Calculated properties

calcium iron silicide (CaFe2Si2) [Fmmm, orthorhombic] by PBEsol+DMFT → largest lasting moment of a d shell in the paramagnet 1.169 μB, largest instantaneous moment of a d shell 2.022 μB, mass enhancement of the quasiparticles 2.584
ordered Sn0.75Si0.25S2 [P-4, tetragonal] by r²SCAN → volume 27 Å³/atom
ordered Ta0.5Nb0.5Ni [P4/mmm, tetragonal] by TPSS (remark: doubtful) → mean Fermi velocity 4.267 10⁵ m/s
ordered Mg0.5Hg0.5Te [I-42d, tetragonal] by GGA-PBEsol → volume 34 Å³/atom
indium tin antimonide (InSnSb) [F-43m, cubic] by LDA (remark: doubtful) → density of states within about 0.4 eV of the Fermi level 0.500 states/eV per atom
BaSrCa2Li intermetallic [P4/mmm, tetragonal], on the lattice of BaSrCa2Cu by r²SCAN → resistivity times mean free path, ρλ (along c) 20.91 10⁻¹⁶ Ω m²
sodium thallium gallium selenide (Na2TlGaSe6) [Cm, monoclinic] by GGA-PBEsol (remark: doubtful) → mean electronic relative permittivity 31.53, long-wavelength refractive index (mean over directions) 5.615
KZnSH [R-3m, rhombohedral] by r²SCAN → formation energy -0.8 eV/atom
InNbCu4 intermetallic [F-43m, cubic] by vdW-DF-cx (remark: doubtful: a missing or small moment may come from starting with too little spin, or none) → magnetic moment 0.0 μB/atom
hafnium zirconium molybdenum nitride (HfZrMoN3) [P63mc, hexagonal] by r²SCAN (remark: doubtful) → resistivity from phonons at 300 K (in the basal plane) 132.3 μΩ cm, resistivity from phonons at 300 K (along c) 358.7 μΩ cm, electron-phonon coupling constant λ 1.511, electrons' mean free path at 300 K 1.087 nm
Mo2Ru3Ni intermetallic [P-6m2, hexagonal], +4.5% shear strain between [11-20] and [1-100] by HISS → magnetic moment 0.2 μB/atom
lanthanum rhodium arsenide (LaRhAs) [I41md, tetragonal], -1.5% biaxial strain in the (001) plane by r²SCAN → density of states within about 0.2 eV of the Fermi level 0.504 states/eV per atom, energy relative to the unstrained cell 3.500 meV/atom, mean in-plane stress, positive in tension -1.652 GPa
palladium aluminum telluride (PdAlTe4) [C2/m, monoclinic] by PET-OMAD-S (machine-learned potential) → lowest optical phonon at the zone centre (negative if imaginary) 49.71 cm⁻¹
ordered Mg1.5Zn0.5OS [C2, monoclinic] by HISS → transverse speed of sound in a polycrystal 3.340 km/s, elastic Debye temperature 443.6 K
Nb6Mo2WPt3 [Immm] by r²SCAN → formation energy -0.2 eV/atom
silver mercury iodide (Ag2HgI4) [P-42m, tetragonal] by r²SCAN (remark: doubtful) → electron effective mass 0.25 m_e